First-principles data

| formula | symmetry | case | method | remark | result |
|---|---|---|---|---|---|
| Ca7Ta16PoO48 | Fmm2 | - | HSEsol | - | calculated energy gap 1.6 eV |
| Ti₉N₇ | C2/m | - | r²SCAN | - | E_f -1.8 eV atom⁻¹ |
| NaTaN₂ | R3̄m | - | r²SCAN | - | magnetization M 0.0 μB per atom |
| Zr2ON2 | P-3m1 | - | r²SCAN | - | shallow-donor binding energy in the hydrogenic effective-mass approximation 7.5 meV; a_B* of a hydrogen-like donor 28.2 Å; total (electronic + ionic) dielectric constant ε_0 for screening of a point charge 34.5 |
| Ge₂MoO₆(0 1 0) surface | C2/m | - | PET-MAD, on structures that it relaxed and DFT didn't | on (010), nearest to Ge | energy barrier for dissociating gaseous H₂ on the surface from a machine learning force field (MLFF), with structures optimised by the same model 0.93 eV; transition-state energy for H₂ dissociation (MLIP energies and geometries) 0.93 eV; MLIP energy of adjacent coadsorbed H₂ fragments (MLIP-relaxed structures) 0.04 eV |
| Ba₂InSb₂F(1 1 0) surface | P4₂/mcm | - | r²SCAN+rVV10 | - | surface energy γ 0.6 J m⁻² |
| Ru2ZrPb | Fm-3m | - | r²SCAN | - | bulk modulus B 194 GPa |
| MgS | F-43m | face: (1 1 0) | r²SCAN+rVV10 | - | E_surf of the energetically most favourable (110) termination 0.77 J m⁻² |
| In₇GaAl₈As₁₆ | P4̄ | - | r²SCAN | - | ρ_calc 4.73 g/cc |
| IrPbSnGe | P2₁/c | - | r²SCAN | - | bulk modulus B 73 GPa |
| K₂InAlSe₄ | I4̄2m | - | r²SCAN+rVV10 | - | ρ_calc 4.16 g/cc; decomposition energy (negative if stable) 14 meV per atom; cohesive energy 3.59 eV atom⁻¹ |
| TiRu3Ga3 | Cmcm | - | r²SCAN | - | E_f -0.6 eV atom⁻¹ |
| Sr₂Al(PO₄)(OH)₄ | I4̄ | - | HSE06 | - | calculated direct band gap 6.89 eV |
| IrGe₂ | Cmce | - | r²SCAN | - | bulk modulus B 168 GPa |
| Ga3BN4 | Cm | - | HSE06 | - | magnetization M 0.0 μB per atom |
| Cs4NdH2S2 | P-3m1 | - | r²SCAN+U+rVV10 | - | cell volume per atom 36 Å3/atom |
| chalcopyrite MgSiAs2 | I-42d | (110) surface | the study of adsorption in HSE06+D4 (starting from r²SCAN's structures) | - | ΔE_O* (HSE06+D4) 0.10 eV; ΔE_S* (HSE06+D4) -0.53 eV; E_ads(O) − E_ads(S) (HSE06+D4) 0.63 eV |
| LiTlBaMg(PO₄)₂(SO₄) | P3̄ | - | r²SCAN+rVV10 | - | cell volume per atom 12 Å3/atom |
| Ti20PtCu16P24Te8 | P-3m1 | (0001) surface, slab: large | RPBE | - | E_ads of H₂O (RPBE) -0.15 eV; E_ads of NH₃ (RPBE) -0.52 eV; H₂O adsorption energy minus NH₃ adsorption energy using the RPBE functional 0.38 eV |
| CdPtO₂(OH)₂ | P2₁/c | - | r²SCAN+rVV10 | - | ρ_calc 8.21 g/cc; decomposition energy (negative if stable) 2 meV per atom; cohesive energy 3.95 eV atom⁻¹ |
| LiZnGa3As4 | P-42m | - | HSEsol | - | calculated direct band gap 1.12 eV; calculated band gap in the presence of spin-orbit coupling 1.03 eV; ρ_calc 5.23 g/cc; decomposition energy (negative if stable) 56 meV per atom |
| MgMn₂Rh₄Hg₂H | I4/mmm | - | r²SCAN | - | decomposition energy (negative if stable) 55 meV per atom; density of states at the Fermi energy 0.56 per eV per atom |
| CuZn₂AlSe₄(1 0 1) surface | I4̄2m | slab: large | the study of adsorption in HSE06+D4 (starting from r²SCAN's structures) | - | CO adsorption energy (HSE06+D4) -0.79 eV |
| Li₃Ti₃Ta₅Ir₈Si₈ | R3m | - | r²SCAN | - | cell volume per atom 15 Å3/atom |
| Lu₂CuAl(1 1 1) surface | P4/mmm | - | PBEsol | - | E_vac − E_F 3.4 eV |
| YB₃C₃ | Pm3̄n | - | HSE06 | - | magnetization M 0.0 μB per atom |
| Rb2BaAu4 | Immm | - | r²SCAN | - | cell volume per atom 33 Å3/atom |
| SrBiO3 | R-3 | - | r²SCAN | - | magnetization M 0.0 μB per atom |
| Nb₂MoGe₂ | P4/mbm | - | r²SCAN | - | E_f -0.3 eV atom⁻¹ |
| Cu₄AgAu₃ | I4/mmm | - | r²SCAN | - | bulk modulus B 151 GPa |
| Sc₂Zr₉MoN₁₂ | C2/m | - | PBEsol | - | ρ_calc 7.07 g/cc; decomposition energy (negative if stable) 29 meV per atom; density of states at the Fermi energy 0.32 per eV per atom |
| LaAuPb₃ | I4mm | - | r²SCAN | - | ρ_calc 10.54 g/cc; decomposition energy (negative if stable) 240 meV per atom; cohesive energy 3.45 eV atom⁻¹; density of states at the Fermi energy 0.36 per eV per atom |